rhombohedral Ag3SbTe3 (R-3) by r2SCAN+rVV10 -> calculated band-gap energy 0.65 eV
TcO(SeO3) (C2/m), no spin by r2SCAN+rVV10 -> E_form -1.15 eV per atom
rhombohedral PdMgBr6 (R3) by r2SCAN+rVV10 -> E_form -0.83 eV per atom
tetragonal Pt3Ir3Fe4Mn2 (P4/mmm) by GGA-PBE -> magnetization M 0.00 Bohr magnetons per atom
cristobalite-type BPO4 by PBE0 -> calculated direct band gap 10.40 eV, mass density 2.74 g/cm^3, E_hull (compound itself excluded from the hull) -199 meV atom⁻¹; vs measured: density 2.76 g/cm³ (high-cristobalite type, flotation)
tetragonal NaBC2O6 (P-4m2) by HSE -> calculated band-gap energy 6.25 eV
hexagonal MnRb2F6 by r2SCAN+U+rVV10 -> mass density 4.04 g/cm^3; vs measured: density 3.98 g/cm³ (hexagonal, K2MnF6 type, X-ray density)
orthorhombic BaSbAs (Cmmm) by r2SCAN+rVV10 -> mass density 5.83 g/cm^3, atomisation energy per atom 3.63 eV per atom, DOS(E_F) 0.344 per eV per atom
ZrNBr (Pmmn) by r2SCAN+D4 -> E_exf 9.8 meV/Å^2, depth of the freestanding layer's conduction band minimum below the vacuum level 4.48 eV
Lu2ZrSbO4 (P4/mmm) by r²SCAN -> mass density 8.24 g/cm^3, atomisation energy per atom 6.70 eV per atom, DOS(E_F) 0.071 per eV per atom
cubic Mg5Sb2Te2 (F-43m) by r²SCAN -> E_form -0.65 eV per atom
tetragonal Pt2Mn3 (I4/mmm) by GGA-PBE -> magnetization M 0.00 Bohr magnetons per atom
orthorhombic Sn7Co2La3 (Cmmm) by GGA-PBE -> magnetization M 0.00 Bohr magnetons per atom
rhombohedral Re2KN5 (R-3m) by r2SCAN+rVV10 -> volume 19.8 A^3/atom
YUO4 (R-3m) by GGA-PBE -> E_form -3.45 eV per atom
sulvanite Cu3VS4 (P-43m) by r²SCAN -> K_0 47 GPa
triclinic NbRhO4 (P-1) by r²SCAN -> magnetization M 0.00 Bohr magnetons per atom
orthorhombic FeLi2H7 (Fmm2) by r²SCAN -> calculated direct band gap 1.05 eV
tetragonal LiNaCl2 (P4/nmm) by r2SCAN0 -> calculated direct band gap 7.34 eV, mass density 1.91 g/cm^3, E_hull (compound itself excluded from the hull) 76 meV atom⁻¹
TbNiGa (Pnma) by GGA-PBE -> modulus of rigidity 24.5 GPa, Young's modulus E 67 GPa
Ag3VS4 (P-43m) by G0W0 with the Bethe-Salpeter equation (from r2SCAN) -> lowest zero-momentum exciton energy E_X (G0W0/BSE) 1.49 eV, calculated exciton binding energy included in the optical gap 0.51 eV
BaNiP2 (Pmma) by r²SCAN -> volume 24.0 A^3/atom
monoclinic BiBr (C2/m) by GGA-PBE -> magnetization M 0.00 Bohr magnetons per atom
orthorhombic Ag2Rb2SiS4 (Fddd) by HSE -> calculated band-gap energy 3.51 eV
tetragonal PdNi (P4/nmm), double counting: fixed, kelvin: 600 by PBEsol+DMFT at 600 K with a fixed double counting -> magnetic-ion contribution to the states at the poorer edge of the DMFT gap (0 if there is no gap or a wide band sets it) 0.0 %
Hf2Ni2Sn (P3m1) by r²SCAN -> E_form -0.47 eV per atom
tetragonal CrSrCl4 (I4/mcm), element: Cr by PBEsol+U+V -> average Hubbard interaction ⟨U⟩ by the linear-response (LR) method 5.88 eV, average intersite interaction V with the ligands from linear-response theory 0.45 eV, PBEsol+U+V d-orbital weight at the VBM 6 %
orthorhombic AuCsTe (Pmma) by r2SCAN+rVV10 -> mass density 6.51 g/cm^3, E_hull (compound itself excluded from the hull) -57 meV atom⁻¹, atomisation energy per atom 3.16 eV per atom
rhombohedral NbInF6 (R-3) by r²SCAN -> mass density 3.53 g/cm^3, atomisation energy per atom 4.77 eV per atom
LiCoAsO4 (Pnma) by r2SCAN+U -> E_form -1.71 eV per atom
orthorhombic OsTaSi (Ima2) by GGA-PBE -> magnetization M 0.00 Bohr magnetons per atom
tetragonal WIn2O6 (P4_2/mnm) by r²SCAN -> mass density 7.62 g/cm^3, E_hull (compound itself excluded from the hull) 22 meV atom⁻¹, atomisation energy per atom 5.35 eV per atom